Calculated properties

According to transition-state theory on optB88-vdW//r²SCAN+rVV10, tetrakis(dimethylamido)hafnium adsorbed on a full inhibitor layer of trichloro(propyl)silane (bound by Si(nPr)Cl3 → SiC3H7* + 3 Cl*; 1.3 per nm²) on W(110) (clean surface) (surface cell area 1.48 nm²) (remark: not checked against measurements; the inhibitors move aside, over an unknown barrier; with estimated vibrations) has an Arrhenius E_des for intact molecular desorption at 250 °C of 1.52 eV, a base-10 logarithm of the rate constant for desorption of the intact molecule in s⁻¹ at 150 °C of 5.5, a base-10 logarithm of the rate constant for desorption of the intact molecule in s⁻¹ at 250 °C of 9.0 and a base-10 logarithm of the rate constant for desorption of the intact molecule in s⁻¹ at 350 °C of 11.4. According to transition-state theory on rev-vdW-DF2//r²SCAN+rVV10, (tert-butyl)phosphine adsorbed on dried a-SiO₂ with strained, exposed Si sites and 1.4 free OH/nm² (surface cell area 1.45 nm²) (remark: not checked against measurements; one patch of a glass that a learned potential made; the slab has a lower form) has an Arrhenius E_des for intact molecular desorption at 250 °C of 1.04 eV, a base-10 logarithm of the rate constant for desorption of the intact molecule in s⁻¹ at 150 °C of 5.0, a base-10 logarithm of the rate constant for desorption of the intact molecule in s⁻¹ at 250 °C of 7.4, a base-10 logarithm of the rate constant for desorption of the intact molecule in s⁻¹ at 350 °C of 9.0 and a base-10 logarithm of the rate constant for desorption of the intact molecule in s⁻¹ at 450 °C of 10.1. At the transition-state theory on ωB97M-V//r²SCAN+rVV10 level, HfCl4 adsorbed on a full inhibitor layer of 1,2,4-triazole (bound by triazole + NH2* → C2H2N3* + NH3; 3.4 per nm²) on NH₂/NH-terminated amorphous Si₃N₄ (4.3 NH₂/nm², 4.3 NH/nm²) (surface cell area 1.16 nm²) (remark: not checked against measurements; one patch of a glass that a learned potential made; the slab has a lower form; with estimated vibrations) shows an Arrhenius E_des for intact molecular desorption at 250 °C of 1.79 eV, a base-10 logarithm of the rate constant for desorption of the intact molecule in s⁻¹ at 150 °C of -3.3, a base-10 logarithm of the rate constant for desorption of the intact molecule in s⁻¹ at 250 °C of 0.8 and a base-10 logarithm of the rate constant for desorption of the intact molecule in s⁻¹ at 350 °C of 3.5. At the transition-state theory on rev-vdW-DF2//r²SCAN+rVV10 level, (dimethylamino)trimethylsilane adsorbed on Ru(0001) (clean surface) (surface cell area 1.01 nm²) (remark: this method missed its lab check on desorption) shows an Arrhenius E_des for intact molecular desorption at 250 °C of 1.07 eV, a base-10 logarithm of the rate constant for desorption of the intact molecule in s⁻¹ at 150 °C of 5.9, a base-10 logarithm of the rate constant for desorption of the intact molecule in s⁻¹ at 250 °C of 8.4, a base-10 logarithm of the rate constant for desorption of the intact molecule in s⁻¹ at 350 °C of 10.0 and a base-10 logarithm of the rate constant for desorption of the intact molecule in s⁻¹ at 450 °C of 11.2. According to transition-state theory on ωB97M-V//r²SCAN+rVV10, trimethylindium adsorbed on amorphous Al₂O₃ with 7.2 OH/nm² (surface cell area 1.11 nm²) (remark: not checked against measurements; includes a surface proton's move; one patch of a glass that a learned potential made; the slab has a lower form) has an Arrhenius E_des for intact molecular desorption at 250 °C of 1.23 eV, a base-10 logarithm of the rate constant for desorption of the intact molecule in s⁻¹ at 150 °C of 3.4, a base-10 logarithm of the rate constant for desorption of the intact molecule in s⁻¹ at 250 °C of 6.2, a base-10 logarithm of the rate constant for desorption of the intact molecule in s⁻¹ at 350 °C of 8.1 and a base-10 logarithm of the rate constant for desorption of the intact molecule in s⁻¹ at 450 °C of 9.4. According to transition-state theory on ωB97M-V//r²SCAN+rVV10, (cyclopentadienyl)tris(dimethylamido)hafnium adsorbed on a full inhibitor layer of methanesulfonic acid (bound by MeSO3H + OH* → CH3SO3* + H2O; 4.2 per nm²), less one molecule per cell, on amorphous HfO2 with 6.7 OH per nm² (1.19 nm² cell) (remark: not checked against measurements; one patch of a glass that a learned potential made; the reference layer relaxed to a lower form; with estimated vibrations) has an Arrhenius E_des for intact molecular desorption at 250 °C of 0.93 eV, a base-10 logarithm of the rate constant for desorption of the intact molecule in s⁻¹ at 150 °C of 8.1, a base-10 logarithm of the rate constant for desorption of the intact molecule in s⁻¹ at 250 °C of 10.2 and a base-10 logarithm of the rate constant for desorption of the intact molecule in s⁻¹ at 350 °C of 11.6.